Calculated properties

MS2 gives HfP2O6Cl2 in P-3m1, #164 a reciprocal of the direction-averaged inverse hole effective mass of 4.733 m_e.
BEEF-vdW predicts that ScPoBr in Pmmn, #59 (remark: doubtful) has a reciprocal of the direction-averaged inverse hole effective mass of 0.322 m_e.